Calculated properties

crystal; case; functional; remark; result
Rh(111) with a single adatom; reaction Rh* + HCOOH(g) → Rh(HCOO)* + 0.5 H2(g) at the added Rh atom (originally bonded to 3 Rh), surface unit cell of 1.55 nm²; rev-vdW-DF2//r²SCAN+rVV10; "not checked against measurements; its electronic state is in doubt; r2SCAN+rVV10's magnetism here may be an artefact"; reaction energy of the ligand's uptake -1.24 eV
aqueous conversion of [Cu(CH5N)(H2O)3]⁺ (seesaw, singlet, ligand bound by 1 amine N) to [Cu(CH5N)(H2O)2]⁺ (T-shaped, singlet, ligand bound by 1 amine N); "balanced by liquid water; ligand, in any protonation state: methylamine"; ωB97M-V/SMD//B3LYP-D4 with 12 explicit outer waters and a learned potential's vibrations; "not checked against measurements; unsure by about 10 kJ/mol"; standard Gibbs energy change at 25 °C 5.0 kJ/mol
non-crystalline Al2O3 with 7.2 surface OH groups per square nanometer; iodoethane adsorbed, 1.11 nm² surface unit cell; r²SCAN+rVV10; "one patch of a glass that a learned potential made; the slab has a lower form"; "change in the cell's dipole moment on adsorption (positive if its positive end points outward) 0.16 e Å; zero-point correction to the adsorption energy 0.02 eV; harmonic entropy of adsorption (250 °C, 1 bar) -161 J/(mol K)"
the gas-phase reaction MoOCl3 + SiH4 → Mo(O)HCl2 + SiH3Cl; -; ωB97M-V//PBE0-D3(BJ); not checked against measurements; "reaction enthalpy at 298 K -1.2 kJ/mol; Gibbs energy of reaction at 298 K and 1 bar -5 kJ/mol; Gibbs energy of reaction at 500 K and 1 bar -9 kJ/mol; Gibbs energy of reaction at 700 K and 1 bar -14 kJ/mol"